Mn3Ga2Al (Cmmm) by r2SCAN => lowest optical phonon at the zone centre (negative if imaginary) 159.4 cm⁻¹
Pd2AuSbSn (P3m1) by PBEsol => energy of formation -0.3 eV/atom
AuRhSe2 (R-3m) by PBEsol (remark: doubtful: the gap is so narrow that the bands may be crossed or inverted) => computed smallest direct gap 0.853 eV
AlGa3P2Sb2 (C2), -1% equibiaxial strain in (100) by r2SCAN (remark: without LO-TO splitting) => top optical phonon 428 cm-1